revTPSS gives Ni8TiGeSi6 [R3] (remark: doubtful: it includes the strain energy of another functional's geometry) an energy of mixing from Ni4GeSi3 and Ni4TiSi3 in the R3 structure of -22.19 meV/atom.